DFT results

MgTi(PO4)2 (C2/m), (001) surface
functional: r²SCAN
remark: may be polar
surface energy per unit area: 2.25 J m⁻²

La6Ni6P17(411) (I-43m), no spin
functional: r²SCAN
surface energy per unit area: 1.21 J m⁻²

BeIn2Te4(110) (I-4)
functional: r²SCAN
remark: may be polar
surface energy per unit area: 0.42 J m⁻²

V3W(211) (Fm-3m)
functional: r²SCAN
surface energy per unit area: 2.93 J m⁻²

Ba8Pb2Sn3Sb3O24 (Pm-3m), (210) surface
functional: r²SCAN
surface energy per unit area: 0.97 J m⁻²

ordered In0.5Al0.5Te(310) (I-42d)
functional: r2SCAN+rVV10
remark: perhaps lowered by a distortion
surface energy per unit area: 0.32 J m⁻²

Nb6Si5(011) (Ibam)
functional: r²SCAN
surface energy per unit area: 2.07 J m⁻²

Ba3Y4O9(10-17) (R3)
functional: GGA-PBEsol
surface energy per unit area: 1.01 J m⁻²

ordered Ge0.75Si0.25O2(010) (P21/c)
functional: r²SCAN
surface energy per unit area: 1.20 J m⁻²

ScNbO4(100) (I-4m2)
functional: r²SCAN
surface energy per unit area: 0.91 J m⁻²

Pt2TiO6 (Pmn21), (021) surface
functional: r2SCAN+U
remark: may be polar
surface energy per unit area: 1.57 J m⁻²

FeAl3(101) (P42/mnm), no spin
functional: r²SCAN
remark: may be polar
surface energy per unit area: 2.04 J m⁻²

Ca3Cr2Si3O12(100) (Ia-3d)
functional: r²SCAN
remark: may be polar
surface energy per unit area: 1.67 J m⁻²

Ir8Pt8BeSi7 (F-43m), (311) surface
functional: r²SCAN
surface energy per unit area: 2.37 J m⁻²

InO(010) (Pbca)
functional: r²SCAN
surface energy per unit area: 0.89 J m⁻²

CaCu2SnGeTe4(111) (P1)
functional: r2SCAN+rVV10
surface energy per unit area: 0.44 J m⁻²

Tl3VO4(110) (I-43m)
functional: r²SCAN
surface energy per unit area: 0.06 J m⁻²

Ba2TiO4 (P21/c), (100) surface
functional: r²SCAN
surface energy per unit area: 0.67 J m⁻²

Tl2InSbSe4 (R-3m), (01-15) surface
functional: r²SCAN
surface energy per unit area: 0.24 J m⁻²

Tl2SmCl5(101) (Pnma)
functional: r2SCAN+rVV10
surface energy per unit area: 0.27 J m⁻²

MgHf3B8(20-21) (P6/mmm)
functional: r²SCAN
surface energy per unit area: 2.78 J m⁻²

ordered CdSe0.25S0.75(110) (I-42m)
functional: r²SCAN
surface energy per unit area: 0.44 J m⁻²

Nb5PS4 (P-6m2), (10-13) surface
functional: r²SCAN
surface energy per unit area: 1.47 J m⁻²

GaSe (Pnnm), (110) surface
functional: r²SCAN
surface energy per unit area: 0.29 J m⁻²

ordered PbSe0.5S0.5(10-14) (R-3m)
functional: r2SCAN+rVV10
surface energy per unit area: 0.38 J m⁻²

lithium niobite (LiNbO2), (0001) facet
functional: r2SCAN+rVV10
remark: may be polar
surface energy per unit area: 2.49 J m⁻²

AgInS2 (Fd-3m), (331) surface
functional: r²SCAN
remark: may be polar
surface energy per unit area: 0.59 J m⁻²

Bi8Zr3Ti5O28(-112) (P1)
functional: r²SCAN
surface energy per unit area: 0.77 J m⁻²

RuSi3(10-11) (P63/mmc)
functional: r²SCAN
remark: perhaps lowered by a distortion
surface energy per unit area: 0.03 J m⁻²

ordered MgSe0.5S0.5(112) (P-4m2)
functional: r²SCAN
surface energy per unit area: 0.59 J m⁻²

Au3Hg(10-12) (P-3m1)
functional: r²SCAN
remark: perhaps lowered by a distortion
surface energy per unit area: 0.51 J m⁻²

AlBO3(100) (C2/c)
functional: r²SCAN
surface energy per unit area: 1.07 J m⁻²